{"formula": "gas-phase reaction ZnCl2(PMe3) → ZnCl2 + PMe3", "xc": "ωB97M-V//PBE0-D3(BJ)", "remark": "not checked against measurements", "bond dissociation enthalpy at 298 K [kJ/mol]": 94.0, "Gibbs energy of reaction at 298 K and 1 bar [kJ/mol]": 58, "Gibbs energy of reaction at 500 K and 1 bar [kJ/mol]": 31, "Gibbs energy of reaction at 700 K and 1 bar [kJ/mol]": 4}